Calculated properties

Compound, Theory, Remark, "Distance from the La atom to its nearest neighbour, Te (charge +1) [Å]", Bader charge of the La atom (charge +1) [e], "Distance from the La atom to its nearest neighbour, Te (charge 0) [Å]", Bader charge of the La atom (charge 0) [e], "Distance from the La atom to its nearest neighbour, Te (charge -1) [Å]", Bader charge of the La atom (charge -1) [e]
La_Mo defect in a free-standing 2H-MoTe2 monolayer, HSE06, "such sites, shapes and spins missed their lab check", 3.05, 1.49, 3.05, 1.48, 3.04, 1.47